DFT results

Q: What does RPBE//rev-vdW-DF2 give for the reaction CH3CH2OH* → CH2CH2OH* + H* on Mo(110) precovered with 2.3 (EtCp) per nm² (1.75 nm² cell)?
A: The reverse reaction barrier with respect to separately adsorbed products is 0.46 eV and the transition-state level on the energy profile, with the gas-phase reactant as zero is 1.77 eV.

Task: estimate the LAK on r2SCAN geometries result for an O atom (bonded to 3 In; to 3 In and 1 Zn without the defect; 2.75 Å from the defect) at an O vacancy (charge 0; the missing O was bonded to 3 In; nearest metals In at 1.7 Å, In at 2.3 Å, In at 2.5 Å, In at 3.0 Å and In at 3.2 Å) in amorphous ternary oxide containing indium and zinc in a mole ratio of 2 to 1 (remark: such values missed their lab check; a learned potential made the glass; the structure isn't a minimum in HSE06).
Answer: ¹⁷O C_Q 3.92 MHz

Q: What does r2SCAN with semicore states give for an In atom (bonded to 6 O at 2.07 to 2.29 Å) in amorphous In-Zn oxide (In:Zn = 5:1) (defect-free, quenched sample 6) (remark: such values missed their lab check, which had only other elements; a learned potential made the glass; the sign means little, as η is near 1)?
A: The QCC C_Q for In-115 is 277 MHz.

Task: estimate the RPBE//r2SCAN+rVV10 result for the reaction Ga(CH3)2* → GaCH3* + CH3* (decomposition of an adsorbed fragment; the group's CH3 moves to a surface Ge atom that is three or more bonds from its site, and its Ga atom bonds to a surface Ge atom that is bonded to its site) at neighbouring atoms of two dimers in one row (Ge-Ga(CH3)2 and Ge-CH3) on otherwise clean Ge(001)-2×1 (2.56 nm² cell) (remark: not checked against measurements; the surface rearranged as it relaxed).
Answer: reaction energy ΔE -0.21 eV and reaction energy for forming the product at the most favourable site found -0.54 eV

Task: estimate the HSE06 hybrid DFT result for a pair made of a magnesium-for-gallium substitution and a beryllium-for-gallium substitution in alpha-GaN (-1 charge state, S = 1/2, symmetry close to C1).
Answer: net unpaired spin on all beryllium atoms combined 0.00 electrons, net unpaired spin on all gallium atoms combined -0.01 electrons, net unpaired spin on all magnesium atoms combined 0.03 electrons and net unpaired spin on all nitrogen atoms combined 0.98 electrons

Q: What does HISS give for a zinc-for-germanium substitution in tetragonal GeO2 (spin-polarized, total moment 2 μB at charge state 0 and 1 μB at charge state -1, not the lowest-energy structure but a metastable one at charge state 0) (remark: a lower electronic state was found; a real capture probably passes through an excited state; the carrier changes its orbital on the way; such barriers missed their lab check, and real ones can be far lower)?
A: The Marcus barrier for conduction-band electron capture by the 0 charge state is 0.57 eV and the Marcus barrier for hole capture in charge state -1 is 0.00 eV.

Task: estimate the r2SCAN with semicore states result for a Ga atom (bonded to 5 O at 1.87 to 2.02 Å) in amorphous In-Ga oxide (In:Ga = 3:1) (defect-free, quenched sample 6) (remark: such values missed their lab check; a learned potential made the glass).
Answer: ⁷¹Ga quadrupolar coupling constant C_Q -15.5 MHz

Task: estimate the RPBE on r2SCAN+rVV10 geometries result for a CoAl(110)/FE-Hf0.5Zr0.5O2(001) (Pca2_1)/CoAl(110) junction at zero bias (short circuit) (8 cation planes thick, ordered alloy, CsCl-type CoAl strained to fit the film, abrupt single-domain model, polarization counted from cubic fluorite, polarized from bottom to top, with one O vacancy in the outermost layer at the bottom interface, one per 79 Å², neutral cell) (remark: not checked against measurements; the electrode is strained by up to 6.9%).
Answer: defect formation energy of the vacancy (chemical potential from O2 at 0 K, no correction applied) 3.50 eV

Q: What does HSE06 hybrid DFT give for a pair made of fluorine in an interstitial position and a zirconium-for-silicon substitution in α-quartz SiO2 (P3221) (charge 0, spin 1/2, about C1 symmetry, nucleus: Si with 4 O at 1.60 to 1.67 Å, 1.67 Å from the atom with the most spin) (remark: the isotropic part lacks core polarization)?
A: The A_iso(²⁹Si) is 20.9 MHz and the anisotropic ²⁹Si hyperfine constant b (A∥ = a + 2b) is -0.97 MHz.

Task: estimate the ωB97M(2) with measured sublimation enthalpies and rev-vdW-DF2's formation energy of the solid result for the reaction 5 Ti(N(CH3)2)2Cl2(g) + 22 SiHCl3(g) → Ti5Si3(s) + 19 SiCl4(g) + 10 CH3NCH2(g) + 16 H2(g) (remark: the same calculation in ωB97M-V missed its lab check).
Answer: reaction enthalpy at 298 K 13.62 eV

Q: What does one-shot HSE06 on r2SCAN+rVV10 orbitals and geometries give for a Pca2_1 Hf0.5Zr0.5O2 (111) slab in vacuum (5 cation layers) (alternating hafnium and zirconium planes, polar along c, oxygen atoms added in peroxide form, 4 for every 45 Å² of each face) (remark: not checked against measurements; the k-mesh can miss a band edge)?
A: The ionization energy I at the face with positive polarization charge is 7.44 eV, the IE of the P⁻ face is 8.57 eV, the electron affinity (positive polarization face) is 3.48 eV, the EA of the negatively polarized surface is 4.60 eV and the calculated bandgap energy (counting any surface states) is 3.97 eV.

Q: What does r2SCAN meta-GGA give for an In atom (bonded to 5 O; to 6 O without the defect; 2.39 Å from the defect) at an O vacancy (charge +2; the missing O was bonded to 2 In and 1 Zn; nearest metals In at 2.4 Å, Zn at 2.5 Å, In at 2.6 Å, In at 3.3 Å and In at 3.6 Å) in a-InGaZnO (In:Ga:Zn = 10:1:1) (remark: not checked against measurements; a learned potential made the glass; the structure isn't a minimum in HSE06; includes a lasting rearrangement of the glass; without the cell's charged background, about 0.2 eV higher per unit of positive charge; with the core hole its sign may differ)?
A: The initial-state ΔBE(In 1s) vs. the In mean in the defect-free film is 0.32 eV and the initial-state In 1s core-level shift (CLS) from the same atom's binding energy in the pristine structure is 0.27 eV.

Q: What does r2SCAN+rVV10 give for the reaction Hf-O + CH3OH → Hf-OCH3 + H-O of one molecule with one Hf-O bond in HfSiO4 in the amorphous state (at one 2 Å bond picked for a low transition state, with the attacked Hf bonded to 6 O, and the leaving O to 1 Si and 1 Hf at an angle of 164° to the bond, at the transition state) (remark: a learned potential made the glass; other bonds change too)?
A: The imaginary vibrational frequency with the remaining glass atoms frozen is 157 cm-1, the interatomic distance from the attacked Hf center to the leaving-group O is 2.24 Å, the d(Hf–O) between the attacked atom and the O from the molecule is 2.29 Å, the O(molecule)–H(transferred) distance is 1.13 Å and the leaving O–transferred H separation is 1.30 Å.

Task: estimate the HSE06 on r2SCAN+rVV10 geometries result for Pca2₁ HfO2 with an uncompensated oxygen-vacancy concentration of 3.12% of the O sublattice ((111) film strained +2% biaxially, Hf32O62 model cell, uniform switching in which each polar layer turns spacer and each spacer turns polar) (remark: not checked against measurements; may be too low, as this method's own top may lie elsewhere; another path to the same state is lower).
Answer: polarization switching barrier 47.9 meV per formula unit

Q: What does rev-vdW-DF2 give for the band of the free S-H stretch of hydrogen-bonded SH2 bonded to Zn (one mode per cell) at the reacting site after the step S-H* + HfCl4 → S-HfCl3* + HCl on zinc-blende ZnS(110), with one H2S for each top Zn, a third of them split into SH and H (1.2 nm² cell) (remark: the product may have lower forms)?
A: The average bond length for the stretching mode is 1.363 Å.

Q: What does r2SCAN meta-GGA give for an extra Hf atom in amorphous Si3N4 (charge +3, mean over cells' lowest sites) (remark: this method missed its lab check; a learned potential made the glass; the guest binds to a flaw of the glass in some cells; charge or spin leaves the guest in some cells)?
A: The shortest Hf–X distance (X = any atom) is 2.04 Å.

Q: What does HSE06 on r2SCAN geometries give for an In atom (bonded to 6 O; 3.21 Å from the defect) at interstitial H (charge -1; as H on metal; nearest metals Zn at 1.6 Å, Zn at 1.7 Å, Zn at 2.8 Å, Zn at 2.8 Å and Ga at 3.0 Å) in amorphous In-Ga-Zn oxide (In:Ga:Zn = 2:1:3) (remark: such values missed their lab check, which had only other elements; a learned potential made the glass; usually not the lowest form at this charge)?
A: The QCC C_Q for In-115 is 156 MHz.

Task: estimate the HSE06 on r2SCAN geometries result for a Ga atom (bonded to 4 O; 3.33 Å from the defect) at an O vacancy holding one H (charge -1; as H on metal; the missing O was bonded to 2 Ga; nearest metals Ga at 1.9 Å, Ga at 2.3 Å, Zn at 2.6 Å, Ga at 2.9 Å and Zn at 3.0 Å) in a-InGaZnO (In:Ga:Zn = 1:4:1) (remark: such values missed their lab check; a learned potential made the glass; metals trap two of the electrons, and in HSE06 such forms are almost never as stable as charge +1).
Answer: ⁷¹Ga quadrupolar coupling constant C_Q 12.4 MHz

Task: estimate the ωB97X-D3(BJ) result for the protolysis reaction RhCl3(g) + HN(CH3)2(g) → Rh(N(CH3)2)Cl2(g) + HCl(g).
Answer: reacting H-N bond distance in reactant 2 1.01 Å and Mayer bond order of the reacting H-N bond in the second reactant 0.98

Task: estimate the HISS result for tantalum in an interstitial position in corundum (Al2O3) (spin-polarized, total moment 0 μB at charge state +3 and 1 μB at charge state +2, not the lowest-energy structure but a metastable one at charge state +2) (remark: one charge is never the lowest (negative U); it has rearranged away from the named sites; such values missed their lab check).
Answer: relaxation energy in charge state +3, from the equilibrium geometry of charge state +2 1.19 eV, SHR in charge state +3, from the geometry of charge state +2 17, effective phonon frequency ħΩ for charge state +3 in the +3/+2 configuration coordinate diagram 61 meV, relaxation energy in charge state +2, from the equilibrium geometry of charge state +3 1.17 eV, SHR in charge state +2, from the geometry of charge state +3 17 and effective phonon frequency ħΩ for charge state +2 in the +3/+2 configuration coordinate diagram 60 meV

Task: estimate the r2SCAN meta-GGA result for an Pd-atom interstitial in amorphous SiCN:H film material with hydrogen concentration of 39 at.% (total charge +2, EF halfway between the band edges, sample mean over cells with the metal at each cell's lowest-energy site) (remark: not checked against measurements; the glass is a bond-switching model; the glass settled further in some cells).
Answer: heat of solution relative to bulk Pd 4.15 eV and solution energy relative to a free Pd atom 0.05 eV

Task: estimate the DD-r2SCAN result for a pair made of a lutetium-for-hafnium substitution and a lutetium-for-hafnium substitution in baddeleyite-type HfO2 (spin-polarized, total moment 0 μB at charge state 0 and 1 μB at charge state -1, not the lowest-energy structure but a metastable one at charge state -1) (remark: one charge is never the lowest (negative U)).
Answer: (0/1-) level relative to the valence band maximum 1.73 eV and (0/1-) level's depth below the conduction band minimum 4.85 eV

Task: estimate the r2SCAN+rVV10 result for the Al adatom adsorbed above the outer S atomic plane of free-standing monolayer Janus 2H-WSSe (remark: depends on the cell's size; not checked against measurements).
Answer: binding energy of the free neutral atom to the sheet (positive if bound) 1.40 eV

Q: What does RPBE//r2SCAN+rVV10 give for the etch step (*Ge)GeF3 + H(g) → *Ge• + GeHF3(g) (H• breaking the last Ge-Ge back bond; once the site has reacted with 2 F2) on 2×1-reconstructed Si0.5Ge0.5(100) surface, one F per dimer atom (1.22 nm² surface cell) (remark: not checked against measurements; its electronic state is in doubt; one random arrangement of the alloy)?
A: The reaction energy to the adsorbed products, referenced to the separated reactants, excluding desorption is -1.99 eV and the desorption energy (E_des) of the gas-phase product is -0.25 eV.

Q: What does r2SCAN + T-matrix and Boltzmann transport give for Mo on Zn's site in wurtzite ZnO (P63mc) (charge +3, 1 unpaired electron, no free-carrier scattering, 1e20 defects/cm³) (remark: this method missed its lab check on dopants that give free carriers; the defect's scattering is probably a little low; leaves out scattering by the defect's spin or reorientation)?
A: The average phonon-defect relaxation rate 1/τ at 1.5 THz, force-constant change only is 53 ns⁻¹, the average phonon-defect relaxation rate 1/τ at 2 THz, force-constant change only is 140 ns⁻¹, the average phonon-defect relaxation rate 1/τ at 3 THz, force-constant change only is 100 ns⁻¹ and the average phonon-defect relaxation rate 1/τ at 4 THz, force-constant change only is 100 ns⁻¹.

Task: estimate the r2SCAN meta-GGA result for Sc migration by the vacancy mechanism in IrAl (Pm-3m) (on Al's site, paired with a vacancy of Al).
Answer: Bader charge on Sc in the most stable configuration 1.59 e, Sc magnetic moment in the lowest-energy configuration 0 Bohr magnetons, defect relaxation volume in the ground state -1.6 Å3, d_min(Sc-Ir) in the lowest-energy configuration 2.64 Å and d_min(Sc-Al) in the lowest-energy configuration 2.98 Å

Task: estimate the rev-vdW-DF2 result for the surface reaction AlH(CH3)2(ads) → Al(CH3)2(ads) + H(ads) on Al/Rh-terminated RhAl(110) initially covered with 11.9 F adatoms per nm² (surface cell area 1.01 nm²) (remark: this method puts whole depositions too far uphill; the surface itself rearranges; an adsorbed state may be short-lived; it may split as it lands; the layer rearranges into a lower form than its reference; the layer has a lower arrangement that the search missed; may include a further rebuilding of the surface).
Answer: ΔEr (each adsorbed species calculated separately) -0.42 eV

Task: estimate the r2SCAN+rVV10 result for HNEt2 adsorbed on Si(111), with one H on each top Si atom (molecularly adsorbed at 0.87 per nm²).
Answer: adsorbate net charge from Bader analysis 0.00 e and vacuum-level change caused by the adsorbate 0.17 eV

Task: estimate the optB86b-vdW on r2SCAN geometries result for Al migration by the vacancy mechanism in HfC (Fm-3m) (on Hf's site, paired with a vacancy of Hf) (remark: not checked against measurements).
Answer: impurity–vacancy binding energy (positive if attractive) 1.25 eV

Q: What does harmonic transition-state theory on r2SCAN+rVV10//rev-vdW-DF2 give for the reaction RhF6* → RhF5* + F* on Si-terminated MnP-type RhSi(011) (axes b < a < c) precovered with 3.8 N(CH3)2 per nm² (surface cell area 1.58 nm²) (remark: the same calculation in rev-vdW-DF2 missed its lab check on clean surfaces' barriers; the layer rearranges into a higher form than its reference, and a lower one may exist; any barrier to entering the layer is left out; may be too fast, as any rise to the separated fragments isn't counted)?
A: The log10 of the reactive sticking probability at 300 °C, assuming no blocking by the layer is 0.0.

Task: estimate the r2SCAN+rVV10 on rev-vdW-DF2 geometries result for an ordered monolayer of the carboxylic acid C13H26O2 (R-COOH → RCOO* + ½ H2, R = dodecyl) on bare (100)-oriented TiC surface (molecules packed at 5.36 per nm², 1 to a cell) (remark: this kind of calculation missed its lab check; such changes were mostly too negative).
Answer: ΔWF upon coating -0.34 eV

Task: estimate the r2SCAN meta-GGA result for an H atom (neighbours In at 1.77 Å (which has 4 O); nearest O at 2.61 and 2.74 Å) at an O vacancy holding two H (charge 0; as two H on metals; the missing O was bonded to 1 In and 2 Zn; nearest metals Zn at 1.9 Å, In at 2.1 Å, Zn at 2.1 Å, Zn at 2.8 Å and Zn at 3.0 Å) in a-InGaZnO (In:Ga:Zn = 5:1:6) (remark: such values missed their lab check, which had only other elements; a learned potential made the glass; includes a lasting rearrangement of the glass).
Answer: nuclear quadrupole coupling constant C_Q of ²H 0.051 MHz and EFG asymmetry parameter η 0.04